Hf2TaMn3 (P63/mmc) by DFT (r2SCAN) → magnetic moment per atom 0.00 μB per atom
CaBiTaO5 (Pbca, no. 61) by hybrid DFT (HSE06) → magnetic moment per atom 0.00 μB per atom